crystal	system	functional	remark	E_seg relative to the film center (negative favors segregation) [eV per N]
isolated slab with 6 metal-atom layers built from bulk P21/c Hf0.5Zr0.5O2 in the (111) orientation	Hf and Zr in alternate planes, bare, doped with 2 N for O and 1 O vacancy per 49 Å² cell, dopants in the outermost cation layer	r²SCAN+rVV10	this method missed its lab check	-0.599